Computed values

| compound | system | theory | remark | ¹⁷O NMR quadrupolar coupling parameter C_Q [MHz] | ηQ |
|---|---|---|---|---|---|
| am-InGaZnO4 | O atom (bonded to 1 Ga and 2 Zn; 2.98 Å from the defect) at interstitial H (charge -1; as a hydroxyl; nearest metals Zn at 2.3 Å, Zn at 2.5 Å, Ga at 2.6 Å, Zn at 2.6 Å and Ga at 2.7 Å) | r2SCAN | such values missed their lab check; a learned potential made the glass; metals trap two of the electrons, and in HSE06 such forms are almost never as stable as charge +1 | 3.03 | 0.55 |